Computed values

compound, functional, remark, forward barrier from the local minimum just before the transition state [eV], reverse barrier from the local minimum just after the transition state [eV]
SiCl₂* decomposition to SiCl* + Cl* on HfSi(210), non-spin-polarized r2SCAN+rVV10//rev-vdW-DF2, the same calculation in rev-vdW-DF2 missed its lab check; these minima needn't be the lowest, 0.177, 0.457